Q: What does r2SCAN+rVV10 give for the removal of one surface atom as NH3(g) on AlN(10-10), with one NH2 on each top Al and one H on each top N, after adsorbing 2.2 HCl per nm² (0.93 nm² cell) (remark: not checked against measurements; an upper bound)?
A: The removal energy at the easiest site found, with any ligands taken from the surface is 0.87 eV.

Task: estimate the PBEsol + defect scattering theory result for Al vacancy in Al3Ta (space group I4/mmm) (the 4d Al site, D022 structure) (remark: not checked against measurements; only the initial slope, as a whole at.% may add far less; may not be converged with the cell's size; spin-orbit coupling would change it).
Answer: Δρ_0,avg/c in the dilute limit 51.7 μΩ cm per at.%

Q: What does B2GP-PLYP-D3(BJ)//ωB97X-D3(BJ) give for gaseous SiF(NH2) (name: amidofluorosilicon) (remark: not checked against measurements; the ion is at best metastable)?
A: The adiabatic electron affinity EA_ad is -0.34 eV and the anion VDE is 0.46 eV.

Q: What does r²SCAN give for a Zn atom (bonded to 4 O; 2.54 Å from the defect) at interstitial H (charge -1; as a hydroxyl; nearest metals Zn at 2.5 Å, In at 2.7 Å, In at 2.7 Å, In at 2.9 Å and Ga at 3.1 Å) in amorphous 4:2:3 indium-gallium-zinc oxide (remark: not checked against measurements; a learned potential made the glass; it may ionize in a larger cell; metals trap two of the electrons, and in HSE06 such forms are almost never as stable as charge +1; without the cell's charged background, about 0.2 eV higher per unit of positive charge; with the core hole its sign may differ)?
A: The Zn 1s XPS binding energy shift (initial-state approximation) referenced to the mean of all Zn sites in the defect-free film is 0.22 eV and the Zn 1s BE shift (initial state only, same atom, defective minus pristine) is -0.09 eV.

Q: What does CCSD(T)//ωB97X-D3(BJ) give for ZnCl(NSi2H6) → Zn(NSi2H6) + Cl (gas phase) (remark: not checked against measurements)?
A: The bond dissociation energy (BDE) at 0 K is 4.58 eV.

Q: What does ωB97M-V//ωB97X-D3(BJ) give for gaseous Zr(O)H (name: hydridooxozirconium)?
A: The zirconium 5s content of the orbital vacated by vertical electron removal is 50 %, the zirconium 4d content of the orbital vacated by vertical electron removal is 41 %, the proportion of the orbital vacated on vertical ionisation lying outside the occupied shells of the free atoms is 7 % and the rms radius of the hole orbital for vertical ionization is 1.8 Å.

Q: What does B2GP-PLYP-D3(BJ)//ωB97X-D3(BJ) give for the gas-phase dissociative ionization e⁻ + Ru(EtCp)Et(CO) → Ru(EtCp)Et⁺ + CO + 2 e⁻ (remark: not checked against measurements)?
A: The thermochemical reaction threshold ΔE(0 K) is 8.87 eV.

Q: What does LC-ωPBE-D3(BJ)/SMD//B3LYP-D4 give for Si-N bond breaking by aqueous NH4⁺/HF2⁻ etchant in the Si nitride model cluster SiF3-NHSiH3 (3 further explicit waters, etchant at 1 mol/L, its parts already together, associative path) (remark: this method missed its lab check; the vibrations don't confirm a saddle)?
A: The free energy of the Si–F bond-forming transition state TS1 relative to the isolated reactants at 25 °C is 27.6 kJ mol⁻¹.

Task: estimate the RPBE result for the asymmetric 22.6° grain boundary (13 -11 3)/(7 13 -9) (Σ13) in bcc Mo (remark: not checked against measurements).
Answer: grain-boundary energy γ_GB 1.9 J m⁻²

Q: What does ωB97M-V/SMD//B3LYP-D4 give for Hf-O bond breaking by HF2⁻(aq) in HfO2 modeled as a Hf(OH)3-OHf(OH)3 cluster (2 further explicit waters, etchant at 1 mol/L, a path on which the metal first binds the new group) (remark: this method missed its lab check; includes the metal's uptake of water; the metal may hold too few waters; forms with a further bridge, which can be much lower, were left out)?
A: The electronic energy of the third intermediate relative to the separated reactants (with the bond whole and a new group other than water on the metal) is -253.9 kJ/mol, the TS4 electronic energy relative to infinitely separated reactants (Hf-O bond scission) is -194.4 kJ mol⁻¹ and the electronic energy of the product complex relative to the isolated reactants is -199.9 kJ mol⁻¹.

Task: estimate the harmonic transition-state theory on r2SCAN+rVV10//rev-vdW-DF2 result for CH2C(O)O* + O* → CHC(O)O* + OH* on Ir(111) (remark: the same calculation in rev-vdW-DF2 missed its lab check on barriers).
Answer: 200 °C forward rate constant per site at unit coverages, log10(k/s⁻¹) -2.9, 300 °C forward rate constant per site at unit coverages, log10(k/s⁻¹) -0.1, 400 °C forward rate constant per site at unit coverages, log10(k/s⁻¹) 1.9 and log₁₀(k_−1/s⁻¹), reverse step, per site with θ = 1 for each reacting adsorbate, T = 300 °C 3.6

Task: estimate the ωB97M-V//ωB97X-D3(BJ) result for the metathesis reaction SiBr4 + AlH(CH3)2 → SiHBr3 + Al(CH3)2Br in the gas phase (remark: not checked against measurements).
Answer: ΔH_TS (298 K, singlet, step 2 of 2, vs. separated reactants) -9.4 kJ mol⁻¹